Simulation summary

ScZr4N5 in I4/m, (1 1 0) facet, d_slab = 5.1 Å
functional: r²SCAN
nearest-neighbor distance averaged over all atoms: 2.142 Å
vertical distance between the film's topmost and bottommost nuclei: 4.013 Å
minimum interatomic distance: 2.117 Å